First-principles data

r2SCAN ΔSCF on r2SCAN+rVV10 geometries predicts that a surface Cu atom (bonded to 9 Cu, and to N of the adsorbate; 0.2 Å above the adsorbate-free surface's top heavy atom; one of 2 alike) beside the adsorbed product of the step SiH3(NiPr2) → SiH3* + NiPr2* on Cu(111) (clean surface) (surface coverage 1.14 nm⁻²) (remark: its lab check passed, but had no case like this; the product may have lower forms) has a Cu 2p3/2 core-level binding energy (CLBE, Fermi-level reference, aligned to one measured peak) of 932.46 eV, a binding energy offset of the copper 2p3/2 photoemission peak from the substrate's own peak of -0.35 eV, an initial-state contribution to the substrate-referenced copper 2p3/2 binding-energy shift of -0.26 eV and a core-hole screening contribution to the Cu 2p3/2 BE shift relative to the substrate signal of -0.09 eV.